Compound	Space group	Functional	Result
cryolite-type Na₃ScCl₆	-	r2SCAN meta-GGA	pressure derivative of the band gap -1.1 meV/GPa; calculated hydrostatic deformation potential of the gap (dE_g/dlnV) 0.03 eV; calculated rate of change of the minimum vertical gap with the natural logarithm of volume -0.07 eV; inverse volume compressibility 24.4 GPa
Cs2PdI2Br4	I4/mmm	r²SCAN+rVV10	pressure derivative of the band gap -175 meV/GPa; calculated hydrostatic deformation potential of the gap (dE_g/dlnV) 3.24 eV; calculated rate of change of the minimum vertical gap with the natural logarithm of volume 2.26 eV; inverse volume compressibility 18.5 GPa
Ag₂Al₂TeS₃	C2	r2SCAN meta-GGA	pressure derivative of the band gap 33.6 meV/GPa; calculated hydrostatic deformation potential of the gap (dE_g/dlnV) -2.02 eV; calculated rate of change of the minimum vertical gap with the natural logarithm of volume -2.08 eV; inverse volume compressibility 59.9 GPa
Ni₂GaSeS₂	P1	r2SCAN meta-GGA	pressure derivative of the band gap -22.3 meV/GPa; calculated hydrostatic deformation potential of the gap (dE_g/dlnV) 1.59 eV; calculated rate of change of the minimum vertical gap with the natural logarithm of volume 0.83 eV; log-log slope of magnetic moment versus volume 0.99; inverse volume compressibility 71.3 GPa
Ca2NiF6	P42/mnm	r²SCAN+U	pressure derivative of the band gap 11.1 meV/GPa; calculated hydrostatic deformation potential of the gap (dE_g/dlnV) -0.95 eV; calculated rate of change of the minimum vertical gap with the natural logarithm of volume -1.29 eV; log-log slope of magnetic moment versus volume -0.02; inverse volume compressibility 85.4 GPa
Ba₂SnTe₂F₂	P4̄m2	r²SCAN+rVV10	pressure derivative of the band gap -48.7 meV/GPa; calculated hydrostatic deformation potential of the gap (dE_g/dlnV) 1.98 eV; calculated rate of change of the minimum vertical gap with the natural logarithm of volume 1.06 eV; inverse volume compressibility 40.7 GPa
eldfellite-type NaV(SO₄)₂	-	r²SCAN+U	pressure derivative of the band gap 2.5 meV/GPa; calculated hydrostatic deformation potential of the gap (dE_g/dlnV) -0.08 eV; calculated rate of change of the minimum vertical gap with the natural logarithm of volume -0.05 eV; log-log slope of magnetic moment versus volume 0.04; inverse volume compressibility 33.2 GPa
C₃₂H₂₆Mn₂N₄O₁₀	P1̄	r²SCAN+rVV10	pressure derivative of the band gap -134 meV/GPa; calculated hydrostatic deformation potential of the gap (dE_g/dlnV) 2.53 eV; calculated rate of change of the minimum vertical gap with the natural logarithm of volume 2.40 eV; log-log slope of magnetic moment versus volume 0.00; inverse volume compressibility 18.8 GPa
Sr4P2Se	Fd-3m	r²SCAN+rVV10	pressure derivative of the band gap 7.0 meV/GPa; calculated hydrostatic deformation potential of the gap (dE_g/dlnV) -0.24 eV; calculated rate of change of the minimum vertical gap with the natural logarithm of volume -0.31 eV; inverse volume compressibility 34.9 GPa
LiAl2(OH)6Cl	P63/mcm	r²SCAN+rVV10	pressure derivative of the band gap 69.4 meV/GPa; calculated hydrostatic deformation potential of the gap (dE_g/dlnV) -3.34 eV; inverse volume compressibility 48.2 GPa
Ba2Cu(AsO4)2	P-1	r2SCAN meta-GGA	pressure derivative of the band gap 4.2 meV/GPa; calculated hydrostatic deformation potential of the gap (dE_g/dlnV) -0.23 eV; calculated rate of change of the minimum vertical gap with the natural logarithm of volume -0.26 eV; log-log slope of magnetic moment versus volume 0.02; inverse volume compressibility 54.0 GPa
AlNb₄Te₄Se₄	F4̄3m	r²SCAN+rVV10	pressure derivative of the band gap -23.1 meV/GPa; calculated hydrostatic deformation potential of the gap (dE_g/dlnV) 1.39 eV; calculated rate of change of the minimum vertical gap with the natural logarithm of volume 0.20 eV; log-log slope of magnetic moment versus volume 1.38; inverse volume compressibility 60.2 GPa
C₁₂H₆N₄	P1̄	r²SCAN+rVV10	pressure derivative of the band gap -76.0 meV/GPa; calculated hydrostatic deformation potential of the gap (dE_g/dlnV) 0.84 eV; calculated rate of change of the minimum vertical gap with the natural logarithm of volume 0.61 eV; inverse volume compressibility 11.0 GPa
K₃O(NO₂)	I4cm	r2SCAN meta-GGA	pressure derivative of the band gap -50.5 meV/GPa; calculated hydrostatic deformation potential of the gap (dE_g/dlnV) 1.24 eV; calculated rate of change of the minimum vertical gap with the natural logarithm of volume 1.05 eV; inverse volume compressibility 24.6 GPa
Fe(SeO3)2	P21/c	r²SCAN+U	pressure derivative of the band gap 1.0 meV/GPa; calculated hydrostatic deformation potential of the gap (dE_g/dlnV) -0.02 eV; calculated rate of change of the minimum vertical gap with the natural logarithm of volume 0.20 eV; log-log slope of magnetic moment versus volume 0.09; inverse volume compressibility 24.2 GPa
MgFeAlCr₃O₈	P1	r²SCAN+U	pressure derivative of the band gap 4.2 meV/GPa; calculated hydrostatic deformation potential of the gap (dE_g/dlnV) -0.81 eV; calculated rate of change of the minimum vertical gap with the natural logarithm of volume -0.84 eV; log-log slope of magnetic moment versus volume 0.18; inverse volume compressibility 192 GPa
Al₂(SeO₃)₃	P6₃/m	r2SCAN meta-GGA	pressure derivative of the band gap -7.4 meV/GPa; calculated hydrostatic deformation potential of the gap (dE_g/dlnV) 0.30 eV; calculated rate of change of the minimum vertical gap with the natural logarithm of volume -0.20 eV; inverse volume compressibility 40.1 GPa
ZnCoSnF₆	P312	r²SCAN+U	pressure derivative of the band gap -82.3 meV/GPa; calculated hydrostatic deformation potential of the gap (dE_g/dlnV) 6.09 eV; calculated rate of change of the minimum vertical gap with the natural logarithm of volume 6.28 eV; log-log slope of magnetic moment versus volume 0.00; inverse volume compressibility 74.0 GPa
Sr2WO5	Pnma	r2SCAN meta-GGA	pressure derivative of the band gap 9.2 meV/GPa; calculated hydrostatic deformation potential of the gap (dE_g/dlnV) -0.93 eV; calculated rate of change of the minimum vertical gap with the natural logarithm of volume -1.06 eV; inverse volume compressibility 102 GPa
Ba₃Ti₃O₈	P1̄	r²SCAN+U	pressure derivative of the band gap 8.5 meV/GPa; calculated hydrostatic deformation potential of the gap (dE_g/dlnV) -1.13 eV; calculated rate of change of the minimum vertical gap with the natural logarithm of volume -1.16 eV; log-log slope of magnetic moment versus volume 0.47; inverse volume compressibility 133 GPa
Fe(BF₄)₃	P6₃/m	r²SCAN+U+rVV10	pressure derivative of the band gap 61.5 meV/GPa; calculated hydrostatic deformation potential of the gap (dE_g/dlnV) -1.03 eV; calculated rate of change of the minimum vertical gap with the natural logarithm of volume -1.03 eV; log-log slope of magnetic moment versus volume 0.00; inverse volume compressibility 16.8 GPa
SrAgScF₆	P3̄1c	r2SCAN meta-GGA	pressure derivative of the band gap -8.2 meV/GPa; calculated hydrostatic deformation potential of the gap (dE_g/dlnV) 0.43 eV; calculated rate of change of the minimum vertical gap with the natural logarithm of volume 0.43 eV; inverse volume compressibility 52.1 GPa
K2Cr2O7	C2/c	r2SCAN meta-GGA	pressure derivative of the band gap -6.7 meV/GPa; calculated hydrostatic deformation potential of the gap (dE_g/dlnV) 0.16 eV; calculated rate of change of the minimum vertical gap with the natural logarithm of volume 0.11 eV; inverse volume compressibility 23.8 GPa
YMg₂Ti₃S₈	R3̄m	r2SCAN meta-GGA	pressure derivative of the band gap -22.8 meV/GPa; calculated hydrostatic deformation potential of the gap (dE_g/dlnV) 1.70 eV; calculated rate of change of the minimum vertical gap with the natural logarithm of volume 1.60 eV; log-log slope of magnetic moment versus volume 0.45; inverse volume compressibility 74.3 GPa